NbTa<sub>3</sub>Li<sub>4</sub>O<sub>12</sub> [R3]; optB88-vdW (remark: doubtful: it includes the strain energy of another functional's geometry); mixing enthalpy with respect to R3c LiNbO<sub>3</sub> and R3c LiTaO<sub>3</sub> 0.932 meV atom⁻¹
Li2TaNbO6 [R3]; PET-OMat-S+D3(BJ) (machine-learned potential); mixing enthalpy with respect to R3c LiNbO<sub>3</sub> and R3c LiTaO<sub>3</sub> 2.590 meV atom⁻¹